First-principles data

compound  case  method  remark  C_Q(¹⁷O) [MHz]
a-InGaZnO (In:Ga:Zn = 3:1:1)  O atom (bonded to 2 In and 2 Zn; 3.76 Å from the defect) at interstitial H (charge +1; as a hydroxyl; nearest metals Ga at 2.5 Å, Zn at 2.6 Å, In at 2.7 Å, In at 2.9 Å and In at 3.1 Å)  LAK on r2SCAN geometries  such values missed their lab check; a learned potential made the glass  -4.36